First-principles data

Crystal, Space group, Method, Enthalpy of formation [eV per atom]
VZnAl2, I-4m2, PET-OMat-S (machine-learned potential), -0.2